DFT results

MgScInZn (space group Pmmm) / OFR2 / density of states N(E) averaged over approximately E_F ± 0.2 eV: 0.498 states/eV per atom / mean carrier speed at the Fermi energy: 6.274 10⁵ m/s
Sr₂Ru₄Ge₂AsP (space group Amm2), (100) plane strained biaxially by +2%, remaining dimensions unchanged / PBEsol (remark: doubtful) / density of states N(E) averaged over approximately E_F ± 0.2 eV: 0.447 states/eV per atom
PtCoO₂ delafossite, (0001) in-plane biaxial strain of +2.4% / vdW-DF-C09 (remark: doubtful: the average over energy may be far from the value at the Fermi level itself, and can even change the other way) / density of states N(E) averaged over approximately E_F ± 0.2 eV: 0.161 states/eV per atom
TaInS2 (space group P-6m2) / TM / density of states N(E) averaged over approximately E_F ± 0.2 eV: 0.326 states/eV per atom / mean carrier speed at the Fermi energy: 4.993 10⁵ m/s
ScIrCoGa (space group F-43m) / PBEsol+SOC / density of states N(E) averaged over approximately E_F ± 0.2 eV: 0.281 states/eV per atom
Ru₄RhAg (space group P6̄m2) / PBEsol / density of states N(E) averaged over approximately E_F ± 0.2 eV: 1.012 states/eV per atom / isotropic shear modulus μ (Hill approximation): 118.3 GPa / Young's modulus E in the Hill approximation: 309.2 GPa / elastic stiffness c11: 503.7 GPa / elastic stiffness c12: 189.6 GPa / elastic stiffness c13: 145.9 GPa
SnGe (space group F-43m) / PBEsol / density of states N(E) averaged over approximately E_F ± 0.2 eV: 0.048 states/eV per atom
Hf2Ti2CN3 (space group P-3m1) / PBEsol / density of states N(E) averaged over approximately E_F ± 0.2 eV: 0.298 states/eV per atom / isotropic shear modulus μ (Hill approximation): 149.3 GPa / Young's modulus E in the Hill approximation: 377.6 GPa / elastic stiffness c11: 518.4 GPa / elastic stiffness c12: 160.4 GPa / elastic stiffness c13: 108.3 GPa
Pt₂Pd₂Cd (space group Immm) / rev-vdW-DF2 / density of states N(E) averaged over approximately E_F ± 0.2 eV: 1.123 states/eV per atom
MnIr₂ (space group Cmmm), +2.4% uniaxial strain parallel to [010] / r²SCAN / density of states N(E) averaged over approximately E_F ± 0.2 eV: 0.937 states/eV per atom / spin polarization near E_F: 54.23 % / maximum local spin moment: 3.504 Bohr magnetons / E_strained − E_unstrained: 7.321 meV atom⁻¹
LiAg2Si (space group Fm-3m), on the lattice of LiCu2Si / r²SCAN / density of states N(E) averaged over approximately E_F ± 0.2 eV: 0.184 states/eV per atom / mean carrier speed at the Fermi energy: 12.97 10⁵ m/s / isotropically averaged Drude plasma energy: 8.425 eV / ρ × λ (directional average): 9.096 10⁻¹⁶ Ω m²
LaCeIr₂Ga₆ (space group Amm2), (001) in-plane biaxial strain of -1% / SOGGA / density of states N(E) averaged over approximately E_F ± 0.2 eV: 0.891 states/eV per atom / E_strained − E_unstrained: 1.266 meV atom⁻¹ / average in-plane stress (tensile positive): -1.051 GPa
ZnPt2In (space group Pmm2), on the lattice of MgPt2In / HISS / density of states N(E) averaged over approximately E_F ± 0.2 eV: 0.229 states/eV per atom / mean carrier speed at the Fermi energy: 12.98 10⁵ m/s
PbO2 (space group C2/m), +1% uniaxial strain along [010] / r²SCAN-L / density of states N(E) averaged over approximately E_F ± 0.2 eV: 0.158 states/eV per atom
Hf₃Zr (space group Pmm2) / TPSS / density of states N(E) averaged over approximately E_F ± 0.2 eV: 0.843 states/eV per atom / mean carrier speed at the Fermi energy: 3.343 10⁵ m/s
Ge9C (space group R3m) / r²SCAN+rVV10+SOC / density of states N(E) averaged over approximately E_F ± 0.2 eV: 0.064 states/eV per atom
Ti6PtTe2 (space group P-62m) / mBEEF / density of states N(E) averaged over approximately E_F ± 0.2 eV: 0.615 states/eV per atom
Sr₂Cd₃O₅ (space group Immm), in the Sr₂Zn₃O₅ lattice / mBEEF / density of states N(E) averaged over approximately E_F ± 0.2 eV: 0.071 states/eV per atom
WVSiGe₃ (space group Amm2) / HSE12+SOC / density of states N(E) averaged over approximately E_F ± 0.2 eV: 0.261 states/eV per atom
Sr2BeP2 (space group Cmc21) / r²SCAN / density of states N(E) averaged over approximately E_F ± 0.2 eV: 0.044 states/eV per atom
Pd2In3 (space group P-3m1), -2.4% biaxial strain in the (0001) plane, other dimensions held / PBEsol / density of states N(E) averaged over approximately E_F ± 0.2 eV: 0.271 states/eV per atom
EuPd₂Pt₂Ag (space group Imm2) / HSE06 / density of states N(E) averaged over approximately E_F ± 0.2 eV: 0.461 states/eV per atom / spin polarization near E_F: 15.93 % / maximum local spin moment: 6.894 Bohr magnetons
ZrHgTe₂ (space group R3̄m), in the ZrHgSe₂ lattice / r²SCAN / density of states N(E) averaged over approximately E_F ± 0.2 eV: 0.246 states/eV per atom / mean carrier speed at the Fermi energy: 5.704 10⁵ m/s
WMoPt₂ (space group P4/mmm) / PBEsol / density of states N(E) averaged over approximately E_F ± 0.2 eV: 0.821 states/eV per atom / mean carrier speed at the Fermi energy: 3.205 10⁵ m/s / isotropic shear modulus μ (Hill approximation): 162.9 GPa / Young's modulus E in the Hill approximation: 416.6 GPa / isotropically averaged Drude plasma energy: 5.080 eV / Drude ħω_p (ab-plane component): 4.854 eV